{"compound": "Sr6GeN2Se", "space_group": "No. 31", "method": "hybrid DFT (HSE06)", "formation energy [eV/atom]": -0.89}